DFT results

When one Ga atom on suspended single-layer 1H-MoS2 with two adjacent S2 double vacancies, each an empty column (where the atom settles on the sheet) is calculated with r2SCAN+rVV10, the shortest Ga-S distance is 2.83 Å.